According to DFT-r2SCAN, the Nb-Ni-Ga compound NbNi5Ga4 (space group P4/mmm) has a ħω_p (intraband, unscreened) of 6.12 eV, an unscreened plasma energy (minimum over polarisation directions) of 5.01 eV, a lowest bulk plasmon energy of 18.24 eV, a LSPR quality factor −ε′/ε″ (λ = 633 nm) of 0.03, an absorptance averaged over the solar spectrum in the opaque limit of 39 % and a fraction of daylight transmitted by a 10-nm-thick film of 35 %.

At the DFT-r2SCAN level, ScPdAg (space group Cmcm) shows a ħω_p (intraband, unscreened) of 3.77 eV, an unscreened plasma energy (minimum over polarisation directions) of 3.32 eV, a lowest bulk plasmon energy of 10.75 eV, an absorptance averaged over the solar spectrum in the opaque limit of 46 %, a fraction of daylight transmitted by a 10-nm-thick film of 30 % and a width of the energy range where the principal components of Re ε differ in sign of 0.00 eV.

According to r²SCAN+rVV10, zirconium tantalum telluride (Zr2TaTe6) (space group C2/m) has a ħω_p (intraband, unscreened) of 2.95 eV, an unscreened plasma energy (minimum over polarisation directions) of 1.15 eV, a lowest bulk plasmon energy of 17.51 eV, an absorptance averaged over the solar spectrum in the opaque limit of 58 %, a fraction of daylight transmitted by a 10-nm-thick film of 57 % and a width of the energy range where the principal components of Re ε differ in sign of 0.23 eV.

At the DFT-r2SCAN level, Ca3MgSn (space group Cmcm) shows a ħω_p (intraband, unscreened) of 2.87 eV, an unscreened plasma energy (minimum over polarisation directions) of 1.93 eV, a lowest bulk plasmon energy of 10.99 eV, a LSPR quality factor −ε′/ε″ (λ = 633 nm) of 0.19, an absorptance averaged over the solar spectrum in the opaque limit of 46 % and a fraction of daylight transmitted by a 10-nm-thick film of 29 %.

According to DFT-r2SCAN, the V-Mo-Al compound V2MoAl (space group P4/mmm) has a ħω_p (intraband, unscreened) of 2.74 eV, an unscreened plasma energy (minimum over polarisation directions) of 1.69 eV, a lowest bulk plasmon energy of 16.18 eV, a LSPR quality factor −ε′/ε″ (λ = 633 nm) of 0.02, an absorptance averaged over the solar spectrum in the opaque limit of 39 % and a fraction of daylight transmitted by a 10-nm-thick film of 15 %.

At the DFT-r2SCAN level, the Co-Ru-Ga-Al compound CoRuGaAl (space group F-43m) shows a ħω_p (intraband, unscreened) of 5.03 eV, a lowest bulk plasmon energy of 20.11 eV, a LSPR quality factor −ε′/ε″ (λ = 633 nm) of 0.07, an absorptance averaged over the solar spectrum in the opaque limit of 45 %, a fraction of daylight transmitted by a 10-nm-thick film of 29 % and an absorptive part ε_2 of the interband dielectric function averaged from 800 to 2500 nm of 23.

According to DFT-r2SCAN, Al3Au2RhZr2Hf (space group Amm2) has a ħω_p (intraband, unscreened) of 2.87 eV, an unscreened plasma energy (minimum over polarisation directions) of 2.11 eV, a lowest bulk plasmon energy of 15.77 eV, an absorptance averaged over the solar spectrum in the opaque limit of 46 %, a fraction of daylight transmitted by a 10-nm-thick film of 26 % and a width of the energy range where the principal components of Re ε differ in sign of 0.00 eV.

According to DFT-r2SCAN, the Ba-Rh-In compound BaRhIn4 (space group Pmma) has a ħω_p (intraband, unscreened) of 3.45 eV, an unscreened plasma energy (minimum over polarisation directions) of 2.87 eV, a lowest bulk plasmon energy of 11.49 eV, a LSPR quality factor −ε′/ε″ (λ = 633 nm) of 0.20, an absorptance averaged over the solar spectrum in the opaque limit of 41 % and a fraction of daylight transmitted by a 10-nm-thick film of 21 %.

According to DFT-r2SCAN, the Sc-W-Mo compound ScWMo2 (space group Imm2) has a ħω_p (intraband, unscreened) of 5.24 eV, an unscreened plasma energy (minimum over polarisation directions) of 4.43 eV, a lowest bulk plasmon energy of 10.49 eV, a LSPR quality factor −ε′/ε″ (λ = 633 nm) of 0.09, an absorptance averaged over the solar spectrum in the opaque limit of 36 % and a fraction of daylight transmitted by a 10-nm-thick film of 15 %.

At the DFT-r2SCAN level, La2ScMg6 (space group P6/mmm) shows a ħω_p (intraband, unscreened) of 3.32 eV, an unscreened plasma energy (minimum over polarisation directions) of 2.65 eV, a lowest bulk plasmon energy of 11.35 eV, a LSPR quality factor −ε′/ε″ (λ = 633 nm) of 0.60, an absorptance averaged over the solar spectrum in the opaque limit of 33 % and a fraction of daylight transmitted by a 10-nm-thick film of 26 %.

According to DFT-r2SCAN, titanium indium oxide (Ti3InO) (space group Pm-3m) has a ħω_p (intraband, unscreened) of 3.89 eV, a lowest bulk plasmon energy of 8.40 eV, an absorptance averaged over the solar spectrum in the opaque limit of 45 %, a fraction of daylight transmitted by a 10-nm-thick film of 19 % and an absorptive part ε_2 of the interband dielectric function averaged from 800 to 2500 nm of 22.

At the DFT-r2SCAN level, magnesium nickel silicide (Mg3Ni6Si2) (space group Im-3m) shows a ħω_p (intraband, unscreened) of 4.08 eV, a lowest bulk plasmon energy of 17.21 eV, a LSPR quality factor −ε′/ε″ (λ = 633 nm) of 0.41, an absorptance averaged over the solar spectrum in the opaque limit of 37 %, a fraction of daylight transmitted by a 10-nm-thick film of 27 % and an absorptive part ε_2 of the interband dielectric function averaged from 800 to 2500 nm of 37.

At the DFT-r2SCAN level, the Ti-Co-Ir-Al compound TiCo3Ir2Al2 (space group P-4m2) shows a ħω_p (intraband, unscreened) of 3.28 eV, an unscreened plasma energy (minimum over polarisation directions) of 2.22 eV, a lowest bulk plasmon energy of 19.56 eV, an absorptance averaged over the solar spectrum in the opaque limit of 47 %, a fraction of daylight transmitted by a 10-nm-thick film of 17 % and a width of the energy range where the principal components of Re ε differ in sign of 0.00 eV.

At the DFT-r2SCAN level, the Ti-Ir-Pd compound Ti2IrPd5 (space group Pbam) shows a ħω_p (intraband, unscreened) of 3.24 eV, an unscreened plasma energy (minimum over polarisation directions) of 2.88 eV, a lowest bulk plasmon energy of 9.25 eV, an absorptance averaged over the solar spectrum in the opaque limit of 38 %, a fraction of daylight transmitted by a 10-nm-thick film of 9 % and a width of the energy range where the principal components of Re ε differ in sign of 0.00 eV.

According to DFT-r2SCAN, the Ca-Cu-Ga compound CaCu2Ga2 (space group P4/nmm) has a ħω_p (intraband, unscreened) of 5.98 eV, an unscreened plasma energy (minimum over polarisation directions) of 4.48 eV, a lowest bulk plasmon energy of 13.20 eV, a LSPR quality factor −ε′/ε″ (λ = 633 nm) of 1.1, an absorptance averaged over the solar spectrum in the opaque limit of 25 % and a fraction of daylight transmitted by a 10-nm-thick film of 32 %.

At the DFT-r2SCAN level, LaScAu4In2 (space group R-3m) shows a ħω_p (intraband, unscreened) of 4.57 eV, an unscreened plasma energy (minimum over polarisation directions) of 4.39 eV, a lowest bulk plasmon energy of 11.46 eV, a LSPR quality factor −ε′/ε″ (λ = 633 nm) of 0.84, an absorptance averaged over the solar spectrum in the opaque limit of 33 % and a fraction of daylight transmitted by a 10-nm-thick film of 34 %.